Formula, System, Method, Remark, Result
Ge dangling bond back-bonded to two Ge and one O near the HfO2/Ge(001) interface, "0.4 Å into the Ge from interface 2, the lower (001) face of Ge against HfO2, total charge 0, reaction: among the atoms of Ge• + HF, a step that breaks Ge-O, O-Hf, O-Hf, O-Hf, Hf-O, Hf-O, Hf-O, O-Hf, O-Hf, O-Hf, O-H and Hf-F and forms Ge-F and Ge-H", DFT (r2SCAN), "one path at one site in one model; the start was held apart, and is no minimum; may include a change elsewhere in the stack; the path dips below its start; not checked against measurements", "initial-state energy on the reaction path, measured from the bare neutral dangling bond and isolated HF -0.80 eV"
dangling bond of C3≡Si• type near the SiO2 interface with both polar faces of 4H-SiC (model 3), "0.6 Å into the 4H-SiC from interface 1, the Si face, (0001), of 4H-SiC against SiO2, total charge 0, reaction: Si• + HF → Si-F + H", DFT (r2SCAN), "one path at one site in one model; the released atom ends up bonded, not free; not checked against measurements", "initial-state energy on the reaction path, measured from the bare neutral dangling bond and isolated HF -0.27 eV; transition-state energy relative to the isolated neutral dangling bond and gas-phase HF 0.77 eV; ΔEFS vs. DB⁰ + HF(g) -2.97 eV"
Si₂Ge-back-bonded Ge dangling bond near the interface of SiO2 with strain-free Si0.5Ge0.5(001), "0.5 Å into the Si0.5Ge0.5 from interface 2, total charge 0, reaction: Ge• + HF → Ge-F + H", RPBE, "one path at one site in one model; the released atom ends up bonded, not free; not checked against measurements", "initial-state energy on the reaction path, measured from the bare neutral dangling bond and isolated HF 0.33 eV; transition-state energy relative to the isolated neutral dangling bond and gas-phase HF 1.27 eV; ΔEFS vs. DB⁰ + HF(g) 0.20 eV"